Computed values

Within PBEsol ΔSCF on r2SCAN+rVV10 geometries, an S atom (bonded to 2 H, and to Hf of the surface; donating an H bond to O) of intact adsorbed H2S on aminated m-HfO₂(001) with 3.8 bridging NH₂/nm² and 3.8 bridging OH/nm² (coverage 0.95 per nm²) (remark: its lab check passed, but had no case like this; the surface is metastable, as it has a lower form) is found to have a core-level S 2p3/2 binding energy (from the vacuum level of the adsorbate-free surface, calibrated to one measured line) of 168.37 eV.
An S atom (bonded to O of the surface; accepting 2 H bonds from O) of adsorbed atomic S on trimethylsilylated α-cristobalite SiO₂(101) (2.4 OSiMe3/nm², 2.4 OH/nm²) (coverage 0.61 per nm²) was studied in PBEsol ΔSCF on r2SCAN+rVV10 geometries (remark: its lab check passed, but had no case like this; one of several forms of this termination; at best metastable, as a reacted form is lower; less sure, as electrons probably drifted into a level that the hole pulls down), where its core-level S 2p3/2 binding energy (from the vacuum level of the adsorbate-free surface, calibrated to one measured line) equals 167.73 eV.